wurtzite GaN with Dy on 8.33% of the cation sites, stress-free, one quasi-random Ga44Dy4N48 cell by HSE06 hybrid DFT (remark: not checked against measurements) => static dielectric constant perpendicular to c at fixed strain 9.77, static k value along c at fixed strain 11.21